Calculated properties

## rhombohedral BaTiO3 in R3m, Pb on Ti's site
HSE06 results
remark: this charge state isn't settled
distance from the Pb atom to its nearest neighbour, O (charge +1): 2.10 Å
displacement of the Pb atom from the lattice site (charge +1): 0.13 Å
distance from the Pb atom to its nearest neighbour, O (charge 0): 2.11 Å
displacement of the Pb atom from the lattice site (charge 0): 0.14 Å
distance from the Pb atom to its nearest neighbour, O (charge -2): 2.30 Å
displacement of the Pb atom from the lattice site (charge -2): 0.11 Å

## ZrSiO4 in I41/amd, Pb on Si's site
r²SCAN results
remark: this charge state isn't settled
distance from the Pb atom to its nearest neighbour, O (charge -1): 2.05 Å
displacement of the Pb atom from the lattice site (charge -1): 0.61 Å
distance from the Pb atom to its nearest neighbour, O (charge -2): 2.18 Å
displacement of the Pb atom from the lattice site (charge -2): 0.76 Å